Calculated properties

Compound; Symmetry; Method; Remark; Excess enthalpy over a mechanical mixture of Cmmm TiP4 and Cmmm TiSb4 [meV per atom]
TiSbP3; Pm, monoclinic; GGA-PBEsol; doubtful: the cell and its end members may not have kept one structure; 66.71
TiSb3P; Pm, monoclinic; optB88-vdW; doubtful: it includes the strain energy of another functional's geometry; 40.77